First-principles data

Formula	Space group	Case	Functional	Surface energy per unit area [J m-2]
CsTaO3	Pbcm, no. 57	(010) surface	DFT-r2SCAN	0.27